Q: What does r²SCAN give for SnTa2O6 in C2?
A: The magnetization M is 0.00 μB/atom.

Task: estimate the r²SCAN result for a (112)-oriented SeZr surface in #109.
Answer: surface energy σ 1.37 J/m²